First-principles data

When Ag2MnInS4 in I-4, no. 82 (at T = 300 K) is calculated with r²SCAN, the 50% thermal conductivity accumulation frequency is 24 1/cm and the 90% thermal conductivity accumulation frequency is 55 1/cm.
We ran r²SCAN on Ca3In2Si3O12 in Ia-3d (at 600 K) and found that its 50% thermal conductivity accumulation frequency is 62 1/cm and its 90% thermal conductivity accumulation frequency is 226 1/cm.
When AlGd$_3$NiS$_7$ in P6$_3$, hexagonal (at T = 600 K) is calculated with r²SCAN, the 50% thermal conductivity accumulation frequency is 35 1/cm and the 90% thermal conductivity accumulation frequency is 82 1/cm.
When CaLu$_2$O$_4$ in Fd-3m, cubic (at T = 300 K) is calculated with r²SCAN, the 50% thermal conductivity accumulation frequency is 47 1/cm and the 90% thermal conductivity accumulation frequency is 100 1/cm.
When Ca$_2$K$_3$O$_6$U in C2/m, monoclinic (at T = 600 K) is calculated with r²SCAN+U, the 50% thermal conductivity accumulation frequency is 62 1/cm and the 90% thermal conductivity accumulation frequency is 367 1/cm.
When ordered Mg$_{0.5}$Cd$_{0.5}$Te in I-42d, tetragonal (at T = 300 K) is calculated with r²SCAN+rVV10, the 50% thermal conductivity accumulation frequency is 23 1/cm and the 90% thermal conductivity accumulation frequency is 57 1/cm.
When InS$_2$Tl-III in P6$_3$/mmc, hexagonal (at T = 300 K) is calculated with r²SCAN, the 50% thermal conductivity accumulation frequency is 49 1/cm and the 90% thermal conductivity accumulation frequency is 179 1/cm.
We ran r²SCAN on AuO$_2$Sr in C2/m, monoclinic (at T = 300 K) and found that its 50% thermal conductivity accumulation frequency is 50 1/cm and its 90% thermal conductivity accumulation frequency is 160 1/cm.